Calculated properties

formula	space group	case	method	calculated band gap [eV]
Ca4PBiO	I4mm, No. 107	-0.5% biaxial strain in the (100) plane	optB88-vdW	1.09